Within PBEsol, Ta₄NbMoC₃ (space group P3m1) is found to have a cell volume per atom of 13.4 Å³ per atom.

Within TM, MgAl₂Se₄ (space group I4̄2m) is found to have a cell volume per atom of 24.6 Å³ per atom.

Ta5V (space group Cmmm) was studied in PBEsol, where its cell volume per atom equals 16.9 Å³ per atom.

Within PBEsol, ScZrPSe (space group R3m) is found to have a cell volume per atom of 19.0 Å³ per atom.

Within HSE06, ordered In₀.₆Al₀.₄As (space group R3m) is found to have a cell volume per atom of 26.2 Å³ per atom.

Within HSE06+D3, InSiS₃ (space group P3̄1m) is found to have a cell volume per atom of 22.2 Å³ per atom.

InPCl₆ (space group P312) was studied in HSE06+D3, where its cell volume per atom equals 26.3 Å³ per atom.

Ra₃SrCa₂Se₃Te₃ (space group Cm) was studied in PET-MAD-S 1.6 (machine-learned potential), where its cell volume per atom equals 37.0 Å³ per atom.